Computed values

thermal ALD of Ru on Ru(10-15) from Ru(PhEt)(chd), then O2, then H2 (doses: 10 Pa for 2 s then 100 Pa for 10 s then 100 Pa for 10 s, with 5 s purges, PhEt: ethylbenzene, chd: 1,3-cyclohexadiene) was studied in a mean-field microkinetic model on RPBE//rev-vdW-DF2 (worse than guessing on published processes) (remark: this model missed its lab check; every site acts as a step edge in the model; the precursor already loosens a ligand as it lands; the model has no sink for the precursor's carbon, so any that stays limits growth; etching; that may be false, as this functional puts deposition too far uphill; the outcome rests on a by-product's vapour pressure, which is very unsure; etching may be this functional's error), where its net areal density of Ru atoms added per cycle at 400 °C equals -21000 atoms/nm².